Simulation summary

1. amorphous Ni79Al14B7: DFT-r2SCAN (remark: a learned potential made the glass) dens. 7.919 g/cc, mean coordination number ⟨r⟩ 12.1, average nearest-neighbor bond length 2.461 angstrom, formation energy per atom -0.143 eV per atom
2. amorphous (SiO2)0.671(Y2O3)0.22(MgO)0.11: r2SCAN+rVV10 (remark: a learned potential made the glass) dens. 3.590 g/cc, Young's modulus 96.9 GPa, mean number of nearest neighbours around a cation 5.03, average nearest-neighbor bond length 1.994 angstrom, formation energy per atom -3.31 eV per atom
3. amorphous (HfO2)0.517(BaO)0.333(Al2O3)0.149: DFT-r2SCAN (remark: a learned potential made the glass) static k value 13.5
4. Al-La-Hf-O-N glass (cation ratio Al:La:Hf = 72:19:9, N/(N+O) = 0.07): DFT-r2SCAN (remark: a learned potential made the glass) static k value 13.0
5. amorphous (Al2O3)0.372(SiO2)0.54(P2O5)0.088: r2SCAN with HSE06's shift (remark: a learned potential made the glass) calculated E_g (Tauc) 6.25 eV, n (λ = 633 nm) 1.562
6. amorphous (Ta2O5)0.78(La2O3)0.13(Al2O3)0.09: r2SCAN+rVV10 (remark: a learned potential made the glass) dens. 7.034 g/cc, Young's modulus 81.9 GPa, mean number of nearest neighbours around a cation 5.68, average nearest-neighbor bond length 2.039 angstrom, formation energy per atom -3.14 eV per atom
7. amorphous Hf46Al32Si22 oxide: r2SCAN with HSE06's shift (remark: a learned potential made the glass) calculated E_g (Tauc) 5.81 eV, n (λ = 633 nm) 1.849
8. amorphous (HfO2)0.71(La2O3)0.232(Ta2O5)0.058: r2SCAN+rVV10 (remark: a learned potential made the glass) dens. 8.103 g/cc, Young's modulus 106 GPa, mean number of nearest neighbours around a cation 6.51, average nearest-neighbor bond length 2.250 angstrom, formation energy per atom -3.70 eV per atom
9. amorphous (Ga2O3)0.46(ZnO)0.467(SnO2)0.073: r2SCAN with HSE06's shift (remark: a learned potential made the glass) n (λ = 633 nm) 1.930
10. amorphous (TiO2)0.753(Ta2O5)0.124(GeO2)0.124: DFT-r2SCAN (remark: a learned potential made the glass) static k value 23.5
11. amorphous Ge33Si8Se29S30: DFT-r2SCAN (remark: a learned potential made the glass) static k value 12.8
12. amorphous Al59Ti24Y17 oxide: DFT-r2SCAN (remark: a learned potential made the glass) static k value 13.4
13. amorphous Si50La37Al13 oxide: a learned potential dens. 4.022 g/cc, atomic number density ρ_0 68.70 atoms/nm³, mean cation co-ordination number 5.217
14. amorphous (Y2O3)0.57(Sc2O3)0.43: r2SCAN with HSE06's shift (remark: a learned potential made the glass) calculated E_g (Tauc) 5.43 eV, n (λ = 633 nm) 2.026
15. amorphous (Ta2O5)0.258(HfO2)0.34(ZrO2)0.302(GeO2)0.101: r2SCAN with HSE06's shift (remark: a learned potential made the glass) calculated E_g (Tauc) 4.89 eV, n (λ = 633 nm) 2.077
16. amorphous Si75Ge25 oxide: r2SCAN with HSE06's shift (remark: a learned potential made the glass) calculated E_g (Tauc) 6.18 eV, n (λ = 633 nm) 1.487
17. amorphous Si0.66Al0.26Ba0.08O1.01N0.52: DFT-r2SCAN (remark: a learned potential made the glass) static k value 7.40
18. amorphous (Al2O3)0.569(HfO2)0.374(Nb2O5)0.057: r2SCAN with HSE06's shift (remark: a learned potential made the glass) calculated E_g (Tauc) 4.56 eV, n (λ = 633 nm) 1.857
19. amorphous Ge27Te63Se10: r2SCAN+rVV10 (remark: a learned potential made the glass) dens. 5.221 g/cc, Young's modulus 19.6 GPa, mean coordination number ⟨r⟩ 2.60, average nearest-neighbor bond length 2.636 angstrom, formation energy per atom 0.0232 eV per atom
20. amorphous Si0.93Al0.07O0.824N0.761: r2SCAN with HSE06's shift (remark: a learned potential made the glass) calculated E_g (Tauc) 4.88 eV, n (λ = 633 nm) 1.744
21. amorphous Ga12Ge40Se48: DFT-HSE06 (remark: a learned potential made the glass) calculated band gap excluding tail states 1.85 eV
22. amorphous Si55Al17Zr16Na12 oxide: r2SCAN with HSE06's shift (remark: a learned potential made the glass) calculated E_g (Tauc) 5.96 eV, n (λ = 633 nm) 1.620
23. amorphous (In2O3)0.61(SiO2)0.305(Ga2O3)0.085: DFT-r2SCAN (remark: a learned potential made the glass) static k value 12.8
24. amorphous Ge33Sb20Se41S6: r2SCAN with HSE06's shift (remark: a learned potential made the glass; this method failed a lab check: Tauc gap, between like materials) calculated E_g (Tauc) 0.749 eV